Simulation summary

According to TASK, CdGa4Sb4Se (space group R3m) has a theoretical TASK band gap indirectness (E_dir − E_g) of 0.00 eV.